DD-PBE0 run on orthorhombic ordered GaP0.75As0.25 (Cmc2_1) finished: calculated maximum gap around the Fermi energy = 1.724 eV, calculated energy of the lowest unoccupied state relative to the highest occupied state = 1.724 eV; vs experiment: GaP0.75As0.25 (alloy, F-43m): band gap 2.12 eV (300 K, indirect, single-crystal epitaxial film, optical measurement)
DD-PBE0 run on monoclinic K2Zn3O4 (C2/c), N(O) (site 1 of 2), 1 out of 16 (remark: doubtful) finished: calculated maximum gap around the Fermi energy = 3.087 eV